Computed values

monoclinic CsMnTe2 (No. 12)
functional: r²SCAN+rVV10
magnitude of CQ(Mn): 8.93 MHz
highest nuclear quadrupole resonance frequency of manganese: 2.58 MHz

hexagonal Li5MnOF5 (No. 187)
functional: r²SCAN+U
distance to the convex hull: 65 meV per atom
theoretical density: 2.69 g cm⁻³